r²SCAN+rVV10, for the best-conducting or the mean polarisation run on Li2ZnSi (P63/mmc) finished: lowest plasmon energy (best-conducting or mean polarization) = 0.91 eV
HSE06 run on TiInSbO6 (No. 102) finished: ΔEf = -2.06 eV/atom